Computed values

DFT (r2SCAN) gives Tl2CsRbBrCl3 (Pm) an average Cs-site bond length (6 nearest neighbors) of 3.449 Å. DFT (r2SCAN) predicts that TaCsF6 (Fm-3m) (remark: doubtful: two programs disagree under PBEsol) has an average Cs-site bond length (6 nearest neighbors) of 3.018 Å.